Simulation summary

RbNbO3 in P4mm | a model fitted to full electron-phonon transport (PBEsol, on bands fitted to HSE06's) | peak directionally averaged thermoelectric power factor for electrons, predicted by a model fit to full matrix elements 4.1 μW/(cm K²)
ordered Mg0.5Zn0.5Se in P-4m2, carriers: electrons | a model fitted to full electron-phonon transport (PBEsol, on bands fitted to HSE06's) | peak directionally averaged thermoelectric power factor for electrons, predicted by a model fit to full matrix elements 4.1 μW/(cm K²)
MgHfN2 in I41/amd | a model fitted to full electron-phonon transport (PBEsol, on bands fitted to HSE06's) | peak directionally averaged thermoelectric power factor for electrons, predicted by a model fit to full matrix elements 11 μW/(cm K²)
WSe2 in R3m | a model fitted to full electron-phonon transport (PBEsol, on bands fitted to HSE06's, with spin-orbit coupling) | peak directionally averaged thermoelectric power factor for electrons, predicted by a model fit to full matrix elements 110 μW/(cm K²)
1T-SnSe2 in P-3m1 | a model fitted to full electron-phonon transport (PBEsol, on bands fitted to HSE06's) | peak directionally averaged thermoelectric power factor for electrons, predicted by a model fit to full matrix elements 14 μW/(cm K²)
orthorhombic BaSi2 in Pnma | a model fitted to full electron-phonon transport (PBEsol, on bands fitted to HSE06's) | peak directionally averaged thermoelectric power factor for electrons, predicted by a model fit to full matrix elements 6.4 μW/(cm K²)
zinc-blende CdTe, carriers: both | a model fitted to full electron-phonon transport (PBEsol, on bands fitted to HSE06's, with spin-orbit coupling) | peak directionally averaged thermoelectric power factor for electrons, predicted by a model fit to full matrix elements 9.8 μW/(cm K²) | optimised power factor S²σ for hole doping (directional mean, model calibrated on full matrix elements) 13 μW/(cm K²)
chalcopyrite CuAlSe2 in I-42d | a model fitted to full electron-phonon transport (PBEsol, on bands fitted to HSE06's) | peak directionally averaged thermoelectric power factor for electrons, predicted by a model fit to full matrix elements 8.7 μW/(cm K²)
ScAlCO in P6_3mc | a model fitted to full electron-phonon transport (PBEsol, on bands fitted to HSE06's) | peak directionally averaged thermoelectric power factor for electrons, predicted by a model fit to full matrix elements 24 μW/(cm K²)
AgZn2InS4 in I-42m | a model fitted to full electron-phonon transport (PBEsol, on bands fitted to HSE06's) | peak directionally averaged thermoelectric power factor for electrons, predicted by a model fit to full matrix elements 4.8 μW/(cm K²)
AgAl3As2Se2 in P-4m2 | a model fitted to full electron-phonon transport (PBEsol, on bands fitted to HSE06's) | peak directionally averaged thermoelectric power factor for electrons, predicted by a model fit to full matrix elements 7.7 μW/(cm K²)
NaTbSe2 in R-3m | a model fitted to full electron-phonon transport (PBEsol, on bands fitted to HSE06's) (remark: not converged) | peak directionally averaged thermoelectric power factor for electrons, predicted by a model fit to full matrix elements 7.7 μW/(cm K²)
K2AuP in Cmcm | a model fitted to full electron-phonon transport (PBEsol, on bands fitted to HSE06's) | peak directionally averaged thermoelectric power factor for electrons, predicted by a model fit to full matrix elements 5.0 μW/(cm K²)
Nb3SBr4Cl3 in P3m1, carriers: electrons | a model fitted to full electron-phonon transport (PBEsol, on bands fitted to HSE06's, with spin-orbit coupling) | peak directionally averaged thermoelectric power factor for electrons, predicted by a model fit to full matrix elements 3.3 μW/(cm K²)
BaPr2PdO5 in P4/mbm | a model fitted to full electron-phonon transport (PBEsol, on bands fitted to HSE06's) | peak directionally averaged thermoelectric power factor for electrons, predicted by a model fit to full matrix elements 2.7 μW/(cm K²)
AgCuGa2O4 in P-6m2 | a model fitted to full electron-phonon transport (PBEsol, on bands fitted to HSE06's) | peak directionally averaged thermoelectric power factor for electrons, predicted by a model fit to full matrix elements 7.0 μW/(cm K²)
Al5C3N in P6_3/mmc | a model fitted to full electron-phonon transport (PBEsol, on bands fitted to HSE06's) | peak directionally averaged thermoelectric power factor for electrons, predicted by a model fit to full matrix elements 19 μW/(cm K²)
monoclinic Cu2SiS3 | a model fitted to full electron-phonon transport (PBEsol, on bands fitted to HSE06's) | peak directionally averaged thermoelectric power factor for electrons, predicted by a model fit to full matrix elements 11 μW/(cm K²)
Na3SbO4 in P2/c | a model fitted to full electron-phonon transport (PBEsol, on bands fitted to HSE06's) | peak directionally averaged thermoelectric power factor for electrons, predicted by a model fit to full matrix elements 1.9 μW/(cm K²)
Cs2AgAlCl6 in Fm-3m, carriers: both | a model fitted to full electron-phonon transport (PBEsol, on bands fitted to HSE06's) | peak directionally averaged thermoelectric power factor for electrons, predicted by a model fit to full matrix elements 1.3 μW/(cm K²)
NaSrP in P-62m | a model fitted to full electron-phonon transport (PBEsol, on bands fitted to HSE06's) | peak directionally averaged thermoelectric power factor for electrons, predicted by a model fit to full matrix elements 2.8 μW/(cm K²)
MoSe2 in R3m | a model fitted to full electron-phonon transport (PBEsol, on bands fitted to HSE06's, with spin-orbit coupling) (remark: not converged) | peak directionally averaged thermoelectric power factor for electrons, predicted by a model fit to full matrix elements 43 μW/(cm K²)
HoAlO3 in Pnma | a model fitted to full electron-phonon transport (PBEsol, on bands fitted to HSE06's) | peak directionally averaged thermoelectric power factor for electrons, predicted by a model fit to full matrix elements 3.6 μW/(cm K²)
AgHg2AlS4 in I-42m | a model fitted to full electron-phonon transport (PBEsol, on bands fitted to HSE06's, with spin-orbit coupling) | peak directionally averaged thermoelectric power factor for electrons, predicted by a model fit to full matrix elements 4.2 μW/(cm K²)